When an O-on-S substitution (site 1 of 3) in Si2S3Se (Cm) (doped with 6.67% oxygen) is calculated with HSE06+D3, the computed maximum gap around the Fermi energy is 3.858 eV and the computed highest occupied to lowest unoccupied eigenvalue gap is 3.858 eV.
When a neutral Cu-on-Y antisite in LaYCu2O2Te2 (P4mm) (32-atom cell, chemical potentials of the pure elements) is calculated with DFT (r2SCAN), the E_form is 7.00 eV.